## a single Mg adatom on Pt(100)
r2SCAN+rVV10 results
energy change on swapping places with a surface atom: 0.344 eV